When cobalt ferrite (Fd-3m, cubic) (at a pressure of 20 GPa) is calculated with GGA-PBE, the DOS near EF (about ±0.4 eV) is 0.709 states/eV per atom, the spin polarization near the Fermi level is -88.81 % and the maximum site-projected spin moment is 2.115 μB. We ran GGA-PBEsol on In3Li5O4 (C2/m, monoclinic) and found that its DOS near EF (about ±0.4 eV) is 0.170 states/eV per atom. We ran GFN1-xTB (tight binding) on HfO5Ti2 (Cm, monoclinic) and found that its DOS near EF (about ±0.4 eV) is 0.916 states/eV per atom. We ran DFT-LDA on P3Sb5Zr4 (Pm, monoclinic) and found that its DOS near EF (about ±0.4 eV) is 0.279 states/eV per atom. When yttrium chromate(V) (I41/a, tetragonal) (+2% biaxial strain parallel to (001)) is calculated with SCAN, the DOS near EF (about ±0.4 eV) is 0.243 states/eV per atom, the spin polarization near the Fermi level is 99.99 % and the maximum site-projected spin moment is 1.012 μB. When S3Se5Ti3W (Pm, monoclinic) is calculated with vdW-DF, the DOS near EF (about ±0.4 eV) is 0.481 states/eV per atom. When Co8Cu2TaTi (R3m, rhombohedral) is calculated with vdW-DF-C09, the DOS near EF (about ±0.4 eV) is 1.276 states/eV per atom, the spin polarization near the Fermi level is -45.60 % and the maximum site-projected spin moment is 0.885 μB. We ran GGA-PBE on Fe3Mn3ScSn6 (P6mm, hexagonal) (+0.75% biaxial strain parallel to (0001)) (remark: doubtful: the average over energy may be far from the value at the Fermi level itself, and can even change the other way) and found that its DOS near EF (about ±0.4 eV) is 0.700 states/eV per atom. When chromium mononitride (I4/mmm, tetragonal) (+1.2% biaxial strain parallel to (001)) is calculated with GGA-PBE (remark: doubtful), the DOS near EF (about ±0.4 eV) is 0.479 states/eV per atom. We ran DFT-LDA on Al3NiRu2 (Pmmm, orthorhombic) (uniaxial strain ε = +0.75% along [100]) and found that its DOS near EF (about ±0.4 eV) is 0.371 states/eV per atom. When Al2NbNi9 (P4/mmm, tetragonal) is calculated with rSCAN (remark: doubtful), the DOS near EF (about ±0.4 eV) is 0.472 states/eV per atom. When arsenopyrite-type cobalt diantimonide (+1% [100] uniaxial strain, lateral dimensions fixed) is calculated with GGA-PBE, the DOS near EF (about ±0.4 eV) is 0.323 states/eV per atom, the E_strained − E_unstrained is 1.166 meV atom⁻¹ and the uniaxial stress σ (positive in tension) is 1.901 GPa. We ran GGA-PBE on LaAl2C (P6222) (on the lattice of LaAl2B) and found that its DOS near EF (about ±0.4 eV) is 0.419 states/eV per atom. When AsLuSb (C2, monoclinic) (uniaxial strain ε = -1.5% along [010]) is calculated with RPBE, the DOS near EF (about ±0.4 eV) is 0.252 states/eV per atom. When Mo3N2W (Cm, monoclinic) (-4.5% biaxial strain parallel to (001)) is calculated with PW91, the DOS near EF (about ±0.4 eV) is 0.517 states/eV per atom. We ran GGA-PBE on ZrNb3O8 (Pmm2) and found that its DOS near EF (about ±0.4 eV) is 0.265 states/eV per atom. We ran DFT-LDA on Al2C4W3Zr3 (P-3m1, trigonal) (same cell size and shape as Ti3W3Al2C4) and found that its DOS near EF (about ±0.4 eV) is 0.317 states/eV per atom. When MgCuO2 (Cm) is calculated with rev-vdW-DF2, the DOS near EF (about ±0.4 eV) is 0.418 states/eV per atom, the spin polarization near the Fermi level is -54.47 % and the maximum site-projected spin moment is 0.580 μB. We ran GFN1-xTB (tight binding) on Mo3ReS8 (Imm2, orthorhombic) ((001)-plane biaxial strain: +2%, cell clamped out of plane) (remark: doubtful: it relaxed to a cell whose proportions differ from the given one's by over 8%) and found that its DOS near EF (about ±0.4 eV) is 0.225 states/eV per atom, its E_strained − E_unstrained is 4.880 meV atom⁻¹ and its average in-plane normal stress (+ tensile, − compressive) is 2.068 GPa. We ran GGA-PBE on bilayer Ruddlesden-Popper Mo2O7Sr3 ((001)-plane biaxial strain: +2%, cell clamped out of plane) and found that its DOS near EF (about ±0.4 eV) is 0.379 states/eV per atom and its average in-plane normal stress (+ tensile, − compressive) is 6.252 GPa. We ran GGA-PBE on Hf2NbCr2C5 (R3m) (no spin) and found that its DOS near EF (about ±0.4 eV) is 0.542 states/eV per atom. When Co8GeSi3 (Pm, monoclinic) (NSP calculation) is calculated with GGA-PBEsol, the DOS near EF (about ±0.4 eV) is 1.035 states/eV per atom and the total energy with respect to the ferromagnetically initialised solution is 3.83 meV per Co atom. When Cr4FeMgO8 (Imm2, orthorhombic) (uniaxial strain ε = -1.5% along [100]) is calculated with GGA-PBEsol (remark: doubtful), the DOS near EF (about ±0.4 eV) is 0.231 states/eV per atom and the spin polarization near the Fermi level is -97.74 %. We ran GGA-PBEsol on ferberite (iron(II) tungstate) (uniaxial strain ε = +2% along [001]) (remark: doubtful) and found that its DOS near EF (about ±0.4 eV) is 0.480 states/eV per atom and its spin polarization near the Fermi level is -99.59 %.